[r2SCAN on HSE06 geometries] HfZrO4 [Pc, monoclinic], Y_Zr defect, polar orthorhombic structure, Hf and Zr in alternate (001) atomic planes, charge +1, spin quantum number 1, close to C1 point symmetry (remark: a lower, rearranged state exists): total net spin on hafnium atoms = -0.04 electrons, total net spin on oxygen atoms = 2.08 electrons, total net spin on yttrium atoms = -0.01 electrons, total net spin on zirconium atoms = -0.03 electrons
[DD-PBE0 on HSE06 geometries] m-HfO2, nearest-neighbor Sc_Hf–W_Hf pair, spin-1/2 center with charge 0 and roughly C1 symmetry: total net spin on hafnium atoms = 0.03 electrons, total net spin on oxygen atoms = 0.21 electrons, total net spin on scandium atoms = 0.00 electrons, total net spin on tungsten atoms = 0.76 electrons
[HSE06] zircon-type HfSiO4, nearest-neighbor P_Si–Ti_Hf pair, spin-1/2 center with charge -2 and roughly C1 symmetry: total net spin on hafnium atoms = 0.01 electrons, total net spin on oxygen atoms = 0.07 electrons, total net spin on phosphorus atoms = 0.00 electrons, total net spin on silicon atoms = 0.00 electrons, total net spin on titanium atoms = 0.92 electrons